| Formula | Symmetry | Method | Remark | E_mix (ref. ZrPtGa and ZrPtZn, both P-62m) [meV atom⁻¹] |
|---|---|---|---|---|
| Zr₃Pt₃Zn₂Ga | No. 38 | SG4 | doubtful: it includes the strain energy of another functional's geometry | -1.801 |